Simulation summary

crystal	symmetry	method	calculated direct gap Eg,dir with spin-orbit coupling included [eV]
SrPaNbO6	No. 163	r2SCAN	3.57
K2SrSnCl6	No. 146	r2SCAN+rVV10	3.96
TaVRu2Sb2	No. 6	r2SCAN	0.67
Zr2I3Cl3	P-62m	r2SCAN+rVV10	0.35